## Cd5SSe2Te2 in #107
LDA+SOC results
energy of formation: -0.36 eV per atom

## TaW2Ru2 in #139
DFT (r2SCAN) results
energy of formation: 0.11 eV per atom

## HfSc2Au in #123
PET-OMat-S (machine-learned potential) results
energy of formation: -0.38 eV per atom

## K5AuO2S in #123
hybrid DFT (HSE06) results
energy of formation: -1.06 eV per atom

## Sc6Sn2O in Fm-3m
mBEEF results
energy of formation: -1.06 eV per atom

## BaTa2O6 in P4/mmm
DFT (r2SCAN) results
energy of formation: -3.23 eV per atom

## Ta2ZrC3 in #129
WC results
energy of formation: -0.82 eV per atom

## K2Li2HfSe4 in #12
r2SCAN+D3(BJ)-ATM results
energy of formation: -1.55 eV per atom